Zn(C2H5)2 on Mo(110) in the presence of preadsorbed acac (2.3 ligands/nm²), 1.75 nm² cell, acac: acetylacetonate by rev-vdW-DF2 (remark: this method missed its lab check on clean surfaces; it may split as it lands; the layer has a lower arrangement that the search missed) -> Ead (negative = bound) -1.17 eV